Computed values

According to PBEsol ΔSCF on r2SCAN+rVV10 geometries, a surface Hf atom (bonded to 3 O and 4 F; 2.7 Å below the surface's top heavy atom) of amorphous HfO₂ with 6.7 F atoms/nm² (remark: its lab check passed, but had no case like this; one small patch, and a learned potential made the glass; the surface is metastable, as it has a lower form; its calibration, in a metal, may not carry over; less sure for a transition metal in a compound) has a Hf 4f7/2 CEBE (vs. vacuum, calibrated to one measured line) of 22.48 eV.